Calculated properties

KNaC2 [Pnma], (010) surface, 5.4 Å film
functional: LDA
IP: 4.39 eV

MoRu2Ni, slab cut parallel to the (100) plane, film thickness ca. 8 Å, Miller–Bravais indices {11-20} in the hexagonal parent, Pt substitution at the outermost Ni positions
functional: PBEsol
work function φ: 4.68 eV

WTi2SiC4 [Pm, No. 6]
functional: r2SCAN+D3(BJ)-ATM
N(E) within ~0.4 eV of EF: 0.317 states/eV per atom

Ba2Zn3Ga4Sn [P-4m2, No. 115]
functional: HSE06
N(E) within ~0.4 eV of EF: 0.307 states/eV per atom

BiGaO3 [R-3, No. 148]
functional: PBEsol
remark: doubtful: it relaxed to a cell whose proportions differ from the given one's by over 8%
effective mass of electrons: 0.95 m₀

La4As2TeS [Imma], (110) surface, 6.1 Å film
functional: HSE06
remark: doubtful: it includes the strain energy of another functional's geometry
surface energy σ: 0.55 J/m²

Y2Rh3Ge [R-3m], Ca substituting for Y, 1 in 8
functional: r2SCAN
N(E) within ~0.4 eV of EF: 0.515 states/eV per atom

L12 CrPt3 [Pm-3m, No. 221], (111) facet, film thickness 6.7 Å
functional: HSE06
net magnetic moment μ: 0.87 μB per atom

beta-WB [Cmcm], Ag substituting for W, 1 in 14
functional: PBEsol
N(E) within ~0.4 eV of EF: 0.363 states/eV per atom

SrAl2Te4 [Cccm, No. 66], neutral tellurium monovacancy (site 2 of 2), 28 atoms/cell
functional: HSE06
calculated widest DOS gap near the Fermi level EF: 1.596 eV
calculated HOMO-LUMO energy gap ΔEHL: 1.596 eV

Rb2MoCl4Br2 [I4/mmm, No. 139]
functional: PET-OMat-S (machine-learned potential)
elastic-constant Debye temperature TD: 120.6 K

Co7Cu3 [Amm2]
functional: PET-OMat-S (machine-learned potential)
volume per atom: 11.1 A^3/atom